| Compound | Symmetry | System | Method | Remark | Result |
|---|---|---|---|---|---|
| GaBPAs | R3m | neutral phosphorus interstitial, periodic cell with 28 atoms | DFT-LDA | - | near-Fermi-level density of states (DOS, window half-width ≈ 0.4 eV) 0.149 states/eV per atom |
| AgCrTe2 | R3m | neutral tellurium-on-chromium antisite, supercell size: 28 atoms, reference: pure elements | PET-OMat-S (machine-learned potential) | - | E_f 1.3 eV |
| CuAl2-type AgIn2 | - | - | WC | doubtful | near-Fermi-level density of states (DOS, window half-width ≈ 0.4 eV) 0.402 states/eV per atom |
| InGaS3 | R3c | - | PET-OMAD-S (machine-learned potential) | - | lowest optical-branch frequency at the BZ center (negative for an imaginary mode) 70.22 cm-1 |
| CuInSSe | Cc | (010) surface, thickness t = 4.0 Å | revPBE+D3(BJ) | - | electron affinity 3.7 eV |
| ordered HgTe0.5S0.5 | P-4m2 | - | DFT-LDA | doubtful | VRH shear modulus G 11.10 GPa; modulus of elasticity (Hill average) 31.18 GPa; VRH Poisson's ratio 0.405; polycrystalline longitudinal sound velocity 2.943 km s⁻¹; speed of sound (shear waves, polycrystal) 1.178 km s⁻¹; ΘD (elastic) 129.2 K |
| HgTe | I-4m2 | (100) surface, thickness t = 5.9 Å | DFT-LDA | doubtful: it includes the strain energy of another functional's geometry | specific surface energy 0.3 J/m² |
| MoGeSi | P2_1/m | (010) surface, thickness t = 3.4 Å | DFT (PBEsol) | - | near-Fermi-level density of states (DOS, window half-width ≈ 0.2 eV) 0.561 states/eV per atom |